Ti3WAl2 [P4/mmm, tetragonal], Mo-for-W substitution (MoW), 1/4 substitution
functional: optB88-vdW
remark: doubtful: it includes the strain energy of another functional's geometry
substitution energy: -0.2 eV

Hf3S3Se2Te [P3m1, trigonal], Sb-for-Te substitution (SbTe), 1/4 substitution
functional: r²SCAN
remark: doubtful: it includes the strain energy of another functional's geometry
substitution energy: 1.4 eV